First-principles data

Crystal	Symmetry	Method	Result
Cs$_{2}$F$_{7}$Pb$_{2}$Tl	No. 12	r2SCAN	mean atoms-in-molecules (AIM) basin volume for Cs 37.8 Å^3; mean atoms-in-molecules (AIM) basin volume for Tl 32.1 Å^3; mean atoms-in-molecules (AIM) basin volume for Pb 21.1 Å^3; mean atoms-in-molecules (AIM) basin volume for F 17.3 Å^3
C$_{14}$H$_{19}$CrNO$_{2}$S$_{2}$	No. 2	r2SCAN+rVV10	mean atoms-in-molecules (AIM) basin volume for N 10.3 Å^3; mean atoms-in-molecules (AIM) basin volume for H 6.3 Å^3; mean atoms-in-molecules (AIM) basin volume for Cr 8.6 Å^3; mean atoms-in-molecules (AIM) basin volume for C 9.4 Å^3; mean atoms-in-molecules (AIM) basin volume for O 19.0 Å^3; mean atoms-in-molecules (AIM) basin volume for S 26.5 Å^3
Li2SrCaCl6	R3	r2SCAN+rVV10	mean atoms-in-molecules (AIM) basin volume for Li 3.7 Å^3; mean atoms-in-molecules (AIM) basin volume for Sr 19.1 Å^3; mean atoms-in-molecules (AIM) basin volume for Ca 13.5 Å^3; mean atoms-in-molecules (AIM) basin volume for Cl 32.5 Å^3
ordered ScTe$_{0.25}$Se$_{0.75}$	No. 47	r2SCAN	mean atoms-in-molecules (AIM) basin volume for Sc 11.9 Å^3; mean atoms-in-molecules (AIM) basin volume for Te 35.6 Å^3; mean atoms-in-molecules (AIM) basin volume for Se 30.1 Å^3
Ga$_{5}$PdSc	No. 123	r2SCAN	mean atoms-in-molecules (AIM) basin volume for Sc 11.3 Å^3; mean atoms-in-molecules (AIM) basin volume for Pd 19.3 Å^3; mean atoms-in-molecules (AIM) basin volume for Ga 17.9 Å^3
CuMgNi$_{14}$	No. 38	r2SCAN	mean atoms-in-molecules (AIM) basin volume for Mg 4.6 Å^3; mean atoms-in-molecules (AIM) basin volume for Ni 11.2 Å^3; mean atoms-in-molecules (AIM) basin volume for Cu 11.9 Å^3
HgPtBr5	C2/c	r2SCAN+rVV10	mean atoms-in-molecules (AIM) basin volume for Hg 22.9 Å^3; mean atoms-in-molecules (AIM) basin volume for Pt 17.6 Å^3; mean atoms-in-molecules (AIM) basin volume for Br 31.3 Å^3
Br$_{5}$CuRbTl$_{2}$	No. 108	r2SCAN+U+rVV10	mean atoms-in-molecules (AIM) basin volume for Rb 28.2 Å^3; mean atoms-in-molecules (AIM) basin volume for Tl 28.2 Å^3; mean atoms-in-molecules (AIM) basin volume for Cu 14.3 Å^3; mean atoms-in-molecules (AIM) basin volume for Br 35.2 Å^3
Al$_{9}$La$_{2}$Rh$_{3}$	No. 63	r2SCAN	mean atoms-in-molecules (AIM) basin volume for La 21.3 Å^3; mean atoms-in-molecules (AIM) basin volume for Rh 32.3 Å^3; mean atoms-in-molecules (AIM) basin volume for Al 11.7 Å^3
C9H10ClNO3	Cc	r2SCAN+rVV10	mean atoms-in-molecules (AIM) basin volume for C 9.2 Å^3; mean atoms-in-molecules (AIM) basin volume for H 4.7 Å^3; mean atoms-in-molecules (AIM) basin volume for O 15.7 Å^3; mean atoms-in-molecules (AIM) basin volume for N 15.8 Å^3; mean atoms-in-molecules (AIM) basin volume for Cl 27.6 Å^3
Cr$_{4}$O$_{12}$PaZn$_{3}$	No. 204	r2SCAN+U	mean atoms-in-molecules (AIM) basin volume for Zn 9.7 Å^3; mean atoms-in-molecules (AIM) basin volume for Cr 7.1 Å^3; mean atoms-in-molecules (AIM) basin volume for Pa 14.5 Å^3; mean atoms-in-molecules (AIM) basin volume for O 10.7 Å^3
Ba$_{9}$N$_{12}$Nb$_{2}$	No. 2	r2SCAN	mean atoms-in-molecules (AIM) basin volume for Ba 26.5 Å^3; mean atoms-in-molecules (AIM) basin volume for Nb 12.5 Å^3; mean atoms-in-molecules (AIM) basin volume for N 18.4 Å^3
B$_{6}$Nb$_{2}$Ta	No. 191	r2SCAN	mean atoms-in-molecules (AIM) basin volume for Ta 11.4 Å^3; mean atoms-in-molecules (AIM) basin volume for Nb 11.3 Å^3; mean atoms-in-molecules (AIM) basin volume for B 8.1 Å^3
InMo$_{3}$Se$_{3}$	No. 176	r2SCAN	mean atoms-in-molecules (AIM) basin volume for In 28.3 Å^3; mean atoms-in-molecules (AIM) basin volume for Mo 14.5 Å^3; mean atoms-in-molecules (AIM) basin volume for Se 29.2 Å^3
Ca3AgAu3	Imm2	r2SCAN	mean atoms-in-molecules (AIM) basin volume for Ca 14.6 Å^3; mean atoms-in-molecules (AIM) basin volume for Ag 27.4 Å^3; mean atoms-in-molecules (AIM) basin volume for Au 33.7 Å^3
AlGd$_{3}$S$_{7}$V	No. 173	r2SCAN	mean atoms-in-molecules (AIM) basin volume for Gd 16.6 Å^3; mean atoms-in-molecules (AIM) basin volume for Al 4.9 Å^3; mean atoms-in-molecules (AIM) basin volume for V 10.5 Å^3; mean atoms-in-molecules (AIM) basin volume for S 26.6 Å^3